First-principles data

At the r2SCAN on r2SCAN+rVV10 geometries level, a freestanding Hf0.5Zr0.5O2 membrane with (101) faces and 4 cation layers, derived from the polar oIII polymorph (Pca2_1) (polar axis along c, alternating Hf and Zr planes, 3 H2O adsorbed on each surface and 1 H⁺ transferred from the positive to the negative surface per 37 Å² cell) (remark: not checked against measurements; sensitive to the arrangement of H) shows a vacuum level (VL) offset of the +P face with respect to the −P face of 1.13 eV. According to LDA on r2SCAN+rVV10 geometries, a freestanding ZrO2 membrane with (011) faces and 6 cation layers, derived from the polar oIII polymorph (Pca2_1) (polar axis [001], coverage of 3 H2O per 38 Å² on each face, with 1 H⁺ per 38 Å² shifted from the positive face to the negative face) (remark: not checked against measurements; sensitive to the arrangement of H) has a vacuum level (VL) offset of the +P face with respect to the −P face of 0.21 eV. At the r2SCAN+rVV10 level, a freestanding HfO2 membrane with (001) faces and 6 cation layers, derived from the polar oIII polymorph (Pca2_1) (polar axis [001], coverage of 2 H2O per 26 Å² on each face, with 1 H⁺ per 26 Å² shifted from the positive face to the negative face) (remark: not checked against measurements; sensitive to the arrangement of H) shows a vacuum level (VL) offset of the +P face with respect to the −P face of 0.74 eV.